Computed values

Task: estimate the HSE06 (partly with r2SCAN force constants) + T-matrix and Boltzmann transport result for a substitutional Mo impurity at the In site (MoIn) in bixbyite In2O3 (space group Ia-3) (C2 In site, +2 charge, spin-polarized with 1 unpaired electron(s), phonon–carrier scattering neglected, defect density 1e20 cm⁻³) (remark: the same calculation in r2SCAN missed its lab check on dopants that give free carriers; the defect's scattering is probably a little low; leaves out scattering by the defect's spin or reorientation).
Answer: κ_L (300 K, boundary MFP 20 nm) 3.41 W/mK, κ_L (300 K, boundary MFP 100 nm) 5.49 W/mK and κ_L (300 K, boundary MFP 1000 nm) 9.11 W/mK

Q: What does r2SCAN+rVV10//rev-vdW-DF2 give for solid Pb(C14H23)2 (C14H23 has SMILES CC(C)c1cc(C(C)C)c(C(C)C)[cH-]1) (molecular crystal, space group P-1, 1 formula unit per primitive cell) (remark: the same calculation in rev-vdW-DF2 missed its lab check on differences between like compounds; melting and decomposition are ignored; a very soft mode may overstate the entropy and pressure)?
A: The log10 vapour pressure (Pa) at 25 °C is -6.6, the log10 vapour pressure (Pa) at 125 °C is 0.2, the log10 vapour pressure (Pa) at 175 °C is 2.4, the log10 vapour pressure (Pa) at 225 °C is 4.2 and the temperature at which the vapour pressure of the solid reaches 1 Torr is 441 K.

Task: estimate the r2SCAN+rVV10 result for the removal of one surface atom as H2O(g) on HCl-adsorbed hydroxylated hexagonal La2O3(0001) (6.7 HCl nm⁻², rearranged OH termination) (1.20 nm² surface cell) (remark: not checked against measurements; a rebuilt layer, which a real surface needn't reach; an upper bound).
Answer: lowest-energy removal cost among the sites examined, any ligands taken off the surface 1.83 eV

Q: What does RPBE on r2SCAN geometries give for one impact of a neutral 25 eV Ar atom on β-Si3N4(0001) with 6.0 F per nm² and 6.0 NH per nm² (incident at 0° to the surface normal, trajectory 0.15 Å from H (height 0.7 Å above the top) and 0.52 Å from N (depth 0.2 Å below the top), 0 K slab) (remark: not checked against measurements; the slab is thin for this impact; one trajectory, not a mean)?
A: The residual energy change ΔE (relaxed slab and departed species at rest minus unperturbed slab and free projectile) is 1.99 eV.

Q: What does RPBE on r2SCAN geometries give for Sb on W's site in amorphous W39Si23N38 (mean over sites) (remark: not checked against measurements; a learned potential made the glass)?
A: The substitution energy relative to bulk Sb and bulk W is 1.72 eV.

Q: What does HSE06 on r2SCAN geometries give for an In atom (neighbours O at 2.12, 2.15, 2.18, 2.21 and 2.22 Å; H at 1.80 Å; nearest metal In at 3.00 Å; 1.8 Å from the defect) at an O vacancy with one H 4.0 Å away (charge -1; as H on metal; the missing O was bonded to 4 In; the metals nearest to the vacant site are In at 1.7 Å, In at 1.9 Å, In at 2.0 Å, Zn at 3.7 Å and Ga at 3.8 Å) in a-In–Ga–Zn–O with cation ratio In:Ga:Zn = 4:1:1 (remark: such values missed their lab check, which had only other elements; a learned potential made the glass; metals trap two of the electrons, and in HSE06 such forms are almost never as stable as charge +1)?
A: The ¹¹⁵In nuclear quadrupole coupling constant (C_Q) is -167 MHz and the asymmetry parameter of the nuclear quadrupole interaction is 0.23.

Task: estimate the PBEsol result for an Au interstitial (Au(i)) in rutile SnO2 (in the most stable geometry along its diffusion pathway) (remark: not checked against measurements).
Answer: algebraically smallest eigenvalue of P_ij, the elastic dipole tensor, in the +3 charge state with E_F at the valence-band edge (positive if the crystal expands) 11.5 eV, intermediate principal value of the elastic dipole tensor (positive = expansive) for charge state +3, Fermi level at the VBM 18.7 eV and P_1 in the +3 charge state for E_F = E_v (elastic dipole principal values ordered P_1 ≥ P_2 ≥ P_3, positive for dilatation of the crystal) 27.0 eV

Task: estimate the r2SCAN+rVV10 result for the reaction Si2H6(g) → SiH3* + SiH3* (dissociative adsorption) at two atoms of one trimer (bare As and bare As) on (2×2) reconstruction of clean GaAs(111)B (1.66 nm² surface cell).
Answer: distance between Si and As at the transition state, the shorter of two bonds the reaction forms 2.41 Å, TS bond distance Si-As, longer of the two bonds formed in the reaction 2.82 Å, transition-state interatomic distance of the Si–Si bond broken in the reaction 2.95 Å and lower bound on the magnitude of the imaginary frequency at the transition state 134 cm-1

Task: estimate the ωB97M-V/SMD//B3LYP-D4 result for water attack facilitated by H3PO4(aq) on the SiN_x model cluster Si(NH2)(OH)2-NH2 with rupture of the Si–N bond (extra explicit waters: 3, etchant: 1 M, mechanism: associative) (remark: this method missed its lab check).
Answer: electronic energy of TS2 (2 H transfers) relative to the separated reactants -82.9 kJ mol⁻¹

Q: What does r²SCAN give for migration of the Ga interstitial in RhSi (space group Pnma) (b is the shortest and c the longest lattice vector) (remark: not checked against measurements)?
A: The energy barrier for migration parallel to [010] is 0.60 eV, the barrier to migration parallel to the (100) plane is 0.96 eV, the activation energy for migration in three dimensions is 1.64 eV, the formation energy of the highest transition state for Ga migration, referenced to bulk Ga is 2.91 eV, the ΔE (true interstitial − most stable form, on a host atom's site) is 0.52 eV and the migration barrier for purely interstitial diffusion, without occupying a host lattice site is 1.66 eV.

Task: estimate the HSE06 result for Sn on Ga's site with added F near the interface of amorphous Al2O3 on amorphous InGaZnO4 (0.6 Å into the amorphous InGaZnO4 from interface 1) (remark: one site in one model; the passivant doesn't stay bonded at the defect; its depth differs with its charge; not checked against measurements).
Answer: binding energy (positive if bound) relative to interstitial F 6.3 Å into the amorphous InGaZnO4, Fermi level at mid-gap of amorphous InGaZnO4 0.69 eV and F binding energy relative to interstitial F 6.3 Å into a-InGaZnO4, positive if bound, E_F at the CBM of a-InGaZnO4 0.69 eV

Q: What does r2SCAN+rVV10 give for the band of the bend of OH bonded to two Al (mixed with the bend of OH bonded to two Al and Hf; the 3rd highest in wavenumber of 3 such; one mode per cell) at the reacting site before the step O-H* + (O)2HfCl2* → (O)3HfCl* + HCl (earlier: HfCl4 binds at O-H and loses Cl as HCl, then the grafted group loses Cl as HCl to another O-H) on surface-hydroxylated α-Al2O3(0001) with bridge-bonded OH at an areal density of 15.3 nm⁻² (cell area 1.4 nm²) (remark: not checked against measurements)?
A: The absolute IR intensity A per cell (E-field perpendicular to the surface) is 1.8 km/mol.

Task: estimate the r2SCAN ΔSCF on r2SCAN+rVV10 geometries result for an N atom (bonded to 2 C and Si, and to Ta of the surface) of intact adsorbed SiMe3(NMe2) on Ta2O5 (amorphous, 4.7 surface OH per nm²) (coverage = 0.79/nm2) (remark: not checked against measurements; one small patch, and a learned potential made the glass; the surface is metastable, as it has a lower form; at best metastable, as a reacted form is lower).
Answer: N 1s CLS (reference: N bonded to 2 C and 1 Si in gaseous TMSDMA) -0.32 eV, initial-state contribution to the N 1s core-level shift relative to N bonded to 2 C and Si in gas-phase SiMe3(NMe2) 1.22 eV and N 1s XPS shift, final-state part (ref. N bonded to 2 C and 1 Si in SiMe3(NMe2) gas) -1.54 eV

Q: What does r²SCAN give for InAlP2 (P-4m2) doped with germanium to 6.8×10²⁰ cm⁻³ (6.25% of the aluminum sites) (neutral dopants arranged periodically in an ordered alloy, cell fixed to the undoped r2SCAN cell) (remark: not checked against measurements)?
A: The direction-averaged linear strain of the lattice at zero stress is 0.128 %, the stress-free strain along c is 0.026 %, the basal-plane strain upon cell relaxation is 0.179 %, the linear lattice strain per unit dopant concentration is 1.88 Å^3 and the calculated bandgap shift caused solely by the dopants' lattice strain is 0.012 eV.

Task: estimate the harmonic transition-state theory on RPBE//rev-vdW-DF2 result for the reaction Mo(C6H6)* → Mo(cyclo[CCHCHCHCHCH])* + H* on Si-terminated Mo5Si3(110).
Answer: log10 of the forward rate constant in s⁻¹ at 200 °C -5.3, log10 of the forward rate constant in s⁻¹ at 300 °C -2.2, log10 of the forward rate constant in s⁻¹ at 400 °C 0.0 and log10 of the reverse rate coefficient in s⁻¹ per surface site at 300 °C, for unit coverages of the reacting species 5.7

Task: estimate the r²SCAN result for Ru substituting for Ni at the coincidence interface of Si-terminated NiSi2(111) with O-terminated α-quartz SiO2(0001) (Ni-site substitutional solute 2.3 Å off the interface plane, 1 solute per 0.88 nm², 7:4 surface-cell ratio, 19.1° in-plane rotation, SiO2 under 2.4% and 2.4% strain) (remark: not checked against measurements; an idealized interface, with no sites tried inside the SiO2; the partner has distorted).
Answer: segregation energy from substitutional solution in the NiSi2 bulk (negative when the solute is bound) 0.60 eV